Computed values

rhombohedral Ce2SeF4 (R-3m, #166)
functional: r2SCAN+U
shear modulus μ: 44.5 GPa
elastic modulus: 116 GPa
transverse contraction ratio: 0.31
crystal density: 6.29 g cm⁻³
hydrostatic bulk modulus: 99.8 GPa
Ranganathan–Ostoja-Starzewski anisotropy index: 0.58